Simulation summary

## rhombohedral Al3 B1 Sb4 (R3m), at 1 GPa
r2SCAN meta-GGA results
change in volume: -1.596 %

## L-Mg<sub>2</sub>NF, at 10 GPa
r2SCAN meta-GGA results
change in volume: -7.737 %

## Ti4SnGeAs2Te4 (I-42m), at 6 GPa
r2SCAN+D3(BJ) results
change in volume: -5.451 %

## SnGe2STe2 (P3m1), at 4 GPa
r2SCAN meta-GGA results
change in volume: -9.533 %